formula & symmetry & system & functional & remark & result \\
\hline
ZrRhAs & F-43m & - & PBEsol & - & energy of formation -1.04 eV per atom \\
ordered Hf$_{0.6}$Ti$_{0.4}$S$_2$ & - & substitutional P impurity at the S site (P$_{S}$) (site 3 of 5) in a sheet, sublattice concentration 1/20 & N12 & doubtful & work function 6.13 eV \\
Zr$_5$Fe$_4$Co & #123 & - & EAM (force field) & without LO-TO splitting & top optical phonon 237 cm⁻¹ \\
Fe$_2$CoNi$_3$ & #164 & (11$\bar{2}$0) facet, t$_{film}$ = 4.9 Å & HSE06 & doubtful: the cells may be in different spin or electronic states, so their differences needn't come from the stated change & net moment 1.80 μB per atom \\
MgPt$_3$Ga$_3$ & #148 & - & PET-OMAD-S (machine-learned potential) & - & elastic constant C44 49.02 GPa; Poisson's ratio (Hill average) 0.346; longitudinal speed of sound in a polycrystal 4.115 km/s; transverse speed of sound in a polycrystal 1.998 km/s; elastic Debye temperature 265.0 K \\
palladium diselenide & #205 & substitutional Hf impurity at the Pd site (Hf$_{Pd}$), sublattice concentration 1/8 & HSE06 & - & density of states within about 0.4 eV of the Fermi level 0.470 states/eV per atom \\
Ca$_4$InSb & #123 & neutral Ca vacancy defect (Vac$_{Ca}$), supercell of 24 atoms & r²SCAN & - & mean outward shift of the defect site's first shell of neighbours -0.089 Å; largest shift of a host atom 0.300 Å \\
Hf$_3$ZrC$_2$Sn$_2$ & #156 & neutral C vacancy defect (Vac$_{C}$) (next to 3 Hf and 3 Zr), supercell of 32 atoms & r²SCAN & - & mean outward shift of the defect site's first shell of neighbours 0.066 Å; largest shift of a host atom 0.070 Å \\